DFT results

r2SCAN-L run on rhombohedral Hf5 N7 Nb1 Ti1 (R3m), point defect Sn_{Hf} (site 4 of 5), 6.67% Sn substitution finished: density of states N(E) averaged over approximately E_F ± 0.4 eV = 0.330 states/eV per atom